DFT results

Compound; Case; Method; Remark; Result
amorphous indium gallium zinc oxide with an atomic ratio of In:Ga:Zn = 5:1:6; O atom (neighbours Ga at 1.81 Å (which has 4 O), Zn at 1.89 Å (4 O), Zn at 1.94 Å (4 O)), defect-free, quenched sample 6, 1 eV broadening, energy scale calibrated to ZnO's measured peak; r2SCAN with a full core hole; "not checked against measurements; a learned potential made the glass"; "O K-edge absorption cross section at the 1st of 3 peaks 0.84 Mb; O K-edge absorption cross section at the 2nd of 3 peaks 1.08 Mb; O K-edge XANES intensity at the top of peak 3 of 3 (as a cross section) 0.41 Mb"
amorphous InGaZnO4 of low density (5.53 g/cm³); O atom (neighbours Zn at 1.87 Å (which has 3 O), Zn at 1.90 Å (4 O), In at 2.07 Å (4 O)), defect-free, quenched sample 8, 1 eV broadening, energy scale calibrated to ZnO's measured peak; LAK with a full core hole on r2SCAN geometries; "not checked against measurements; a learned potential made the glass"; "O K-edge absorption cross section at the 1st of 4 peaks 0.90 Mb; O K-edge absorption cross section at the 2nd of 4 peaks 0.75 Mb; O K-edge XANES intensity at the top of peak 3 of 4 (as a cross section) 0.48 Mb; O K-edge absorption cross section at the 4th of 4 peaks 0.50 Mb"
amorphous indium gallium zinc oxide with an atomic ratio of In:Ga:Zn = 3:2:1; O atom (neighbours In at 2.06 Å (which has 5 O), In at 2.07 Å (6 O), In at 2.13 Å (5 O)), defect-free, quenched sample 6, 1 eV broadening, energy scale calibrated to ZnO's measured peak; r2SCAN with a full core hole; "not checked against measurements; a learned potential made the glass"; "O K-edge absorption cross section at the 1st of 3 peaks 0.99 Mb; O K-edge absorption cross section at the 2nd of 3 peaks 0.64 Mb; O K-edge XANES intensity at the top of peak 3 of 3 (as a cross section) 0.74 Mb"
Ga-Zn-O in the amorphous phase (Ga:Zn at. ratio 2:1); O atom (neighbours Ga at 1.88 Å (which has 4 O), Ga at 1.93 Å (5 O), Zn at 1.94 Å (4 O)), defect-free, quenched sample 6, 1 eV broadening, energy scale calibrated to ZnO's measured peak; r2SCAN with half a core hole; "not checked against measurements; a learned potential made the glass"; "O K-edge absorption cross section at the 1st of 2 peaks 1.21 Mb; O K-edge absorption cross section at the 2nd of 2 peaks 1.18 Mb"
amorphous indium gallium zinc oxide with an atomic ratio of In:Ga:Zn = 2:2:1; O atom (neighbours Ga at 1.91 Å (which has 5 O), Zn at 2.08 Å (4 O), In at 2.16 Å (6 O), In at 2.17 Å (6 O)), defect-free, quenched sample 7, 1 eV broadening, energy scale calibrated to ZnO's measured peak; r2SCAN with a full core hole; "not checked against measurements; a learned potential made the glass"; "O K-edge absorption cross section at the 1st of 2 peaks 1.23 Mb; O K-edge absorption cross section at the 2nd of 2 peaks 0.86 Mb"
Ga-Zn-O in the amorphous phase (Ga:Zn at. ratio 1:5); O atom (neighbours Ga at 1.81 Å (which has 4 O), Zn at 1.90 Å (4 O), Zn at 1.92 Å (4 O)), defect-free, quenched sample 6, 1 eV broadening, energy scale calibrated to ZnO's measured peak; r2SCAN with a full core hole; "not checked against measurements; a learned potential made the glass"; "O K-edge absorption cross section at the 1st of 3 peaks 1.07 Mb; O K-edge absorption cross section at the 2nd of 3 peaks 1.06 Mb; O K-edge XANES intensity at the top of peak 3 of 3 (as a cross section) 0.43 Mb"
amorphous indium gallium zinc oxide with an atomic ratio of In:Ga:Zn = 2:3:1; O atom (neighbours Ga at 1.94 Å (which has 5 O), Ga at 2.06 Å (5 O), In at 2.23 Å (5 O), In at 2.37 Å (6 O)), defect-free, quenched sample 8, 1 eV broadening, energy scale calibrated to ZnO's measured peak; LAK with a full core hole on r2SCAN geometries; "not checked against measurements; a learned potential made the glass"; "O K-edge absorption cross section at the 1st of 2 peaks 1.38 Mb; O K-edge absorption cross section at the 2nd of 2 peaks 0.66 Mb"
In-Ga-O in the amorphous phase (In:Ga at. ratio 1:2); O atom (neighbours Ga at 1.80 Å (which has 4 O), In at 2.10 Å (5 O), In at 2.31 Å (6 O)), defect-free, quenched sample 8, 1 eV broadening, energy scale calibrated to ZnO's measured peak; r2SCAN with a full core hole; "not checked against measurements; a learned potential made the glass"; "O K-edge absorption cross section at the 1st of 3 peaks 1.10 Mb; O K-edge absorption cross section at the 2nd of 3 peaks 1.02 Mb; O K-edge XANES intensity at the top of peak 3 of 3 (as a cross section) 0.42 Mb"
amorphous indium gallium zinc oxide with an atomic ratio of In:Ga:Zn = 1:2:1; O atom (neighbours Ga at 1.80 Å (which has 4 O), Zn at 1.89 Å (4 O), In at 2.05 Å (5 O)), defect-free, quenched sample 5, rearranged to a lower form, 1 eV broadening, energy scale calibrated to ZnO's measured peak; r2SCAN with half a core hole; "not checked against measurements; a learned potential made the glass"; "O K-edge absorption cross section at the 1st of 4 peaks 0.85 Mb; O K-edge absorption cross section at the 2nd of 4 peaks 0.84 Mb; O K-edge XANES intensity at the top of peak 3 of 4 (as a cross section) 0.95 Mb; O K-edge absorption cross section at the 4th of 4 peaks 0.87 Mb"
amorphous In-Ga-Zn oxide (In:Ga:Zn = 1:4:1); "O atom (of a hydroxyl; neighbours Zn at 2.01 Å (which has 4 O), Ga at 2.01 Å (5 O); H at 0.966 Å; 0.97 Å from the defect) at interstitial H (charge +1; as a hydroxyl; nearest metals Ga at 2.4 Å, Ga at 2.4 Å, Zn at 2.4 Å, Ga at 2.8 Å and Zn at 3.1 Å), 1 eV broadening, energy scale calibrated to ZnO's measured peak"; r2SCAN with a full core hole; "not checked against measurements; a learned potential made the glass"; "O K-edge absorption cross section at the 1st of 3 peaks 1.73 Mb; O K-edge absorption cross section at the 2nd of 3 peaks 0.63 Mb; O K-edge XANES intensity at the top of peak 3 of 3 (as a cross section) 0.71 Mb"
amorphous indium gallium zinc oxide with an atomic ratio of In:Ga:Zn = 1:1:4; "O atom (neighbours Zn at 1.99 Å (which has 4 O), Zn at 2.07 Å (3 O), In at 2.11 Å (5 O), In at 2.22 Å (6 O); 3.22 Å from the defect) at an O vacancy (charge 0; the missing O was bonded to 4 Zn; nearest metals Zn at 1.6 Å, Zn at 1.7 Å, Zn at 1.8 Å, Zn at 1.8 Å and Ga at 3.5 Å), 1 eV broadening, energy scale calibrated to ZnO's measured peak"; LAK with a full core hole on r2SCAN geometries; "not checked against measurements; a learned potential made the glass"; "O K-edge absorption cross section at the 1st of 2 peaks 0.97 Mb; O K-edge absorption cross section at the 2nd of 2 peaks 0.67 Mb"
amorphous indium gallium zinc oxide with an atomic ratio of In:Ga:Zn = 4:2:3; O atom (neighbours Ga at 1.85 Å (which has 5 O), Zn at 1.89 Å (4 O), Ga at 1.89 Å (4 O)), defect-free, quenched sample 6, 1 eV broadening, energy scale calibrated to ZnO's measured peak; r2SCAN with half a core hole; "not checked against measurements; a learned potential made the glass"; "O K-edge absorption cross section at the 1st of 2 peaks 0.99 Mb; O K-edge absorption cross section at the 2nd of 2 peaks 1.48 Mb"
In-Zn-O in the amorphous phase (In:Zn at. ratio 1:2); "O atom (neighbours Zn at 1.92 Å (which has 3 O), Zn at 1.96 Å (4 O), Zn at 2.03 Å (4 O), Zn at 2.06 Å (5 O); 2.75 Å from the defect) at an O vacancy (charge +2; the missing O was bonded to 1 In and 3 Zn; nearest metals In at 2.3 Å, Zn at 2.4 Å, Zn at 2.5 Å, Zn at 2.7 Å and Zn at 3.3 Å), 1 eV broadening, energy scale calibrated to ZnO's measured peak"; LAK with a full core hole on r2SCAN geometries; "not checked against measurements; a learned potential made the glass"; "O K-edge absorption cross section at the 1st of 2 peaks 1.06 Mb; O K-edge absorption cross section at the 2nd of 2 peaks 0.56 Mb"
amorphous indium gallium zinc oxide with an atomic ratio of In:Ga:Zn = 10:1:1; O atom (neighbours Zn at 1.91 Å (which has 4 O), In at 2.13 Å (6 O), In at 2.21 Å (5 O), In at 2.50 Å (6 O)), defect-free, quenched sample 7, 1 eV broadening, energy scale calibrated to ZnO's measured peak; r2SCAN with half a core hole; "not checked against measurements; a learned potential made the glass"; "O K-edge absorption cross section at the 1st of 2 peaks 1.03 Mb; O K-edge absorption cross section at the 2nd of 2 peaks 0.90 Mb"
amorphous In-Ga-Zn oxide (In:Ga:Zn = 2:1:2); "O atom (of a hydroxyl; neighbours In at 2.10 Å (which has 5 O), In at 2.20 Å (6 O); H at 1.008 Å; 1.01 Å from the defect) at interstitial H (charge +1; as a hydroxyl; nearest metals Zn at 2.5 Å, In at 2.6 Å, In at 2.7 Å, Zn at 2.9 Å and In at 3.1 Å), 1 eV broadening, energy scale calibrated to ZnO's measured peak"; r2SCAN with a full core hole; "not checked against measurements; a learned potential made the glass"; "O K-edge absorption cross section at the 1st of 2 peaks 0.76 Mb; O K-edge absorption cross section at the 2nd of 2 peaks 1.18 Mb"
amorphous Ga-Zn oxide (Ga:Zn = 1:2); O atom (neighbours Zn at 1.88 Å (which has 4 O), Zn at 1.89 Å (4 O), Zn at 1.90 Å (5 O)), defect-free, quenched sample 1, 1 eV broadening, energy scale calibrated to ZnO's measured peak; r2SCAN with a full core hole; "not checked against measurements; a learned potential made the glass"; "O K-edge absorption cross section at the 1st of 3 peaks 1.03 Mb; O K-edge absorption cross section at the 2nd of 3 peaks 0.46 Mb; O K-edge XANES intensity at the top of peak 3 of 3 (as a cross section) 0.42 Mb"